First-principles data

1. Zr₂MnSi₂ (C2/m): r2SCAN d(log moment)/d(log volume) 1.49, B 133 GPa
2. C12H9FOS2 (P21): r2SCAN+rVV10 average electron effective mass 5.60 m_0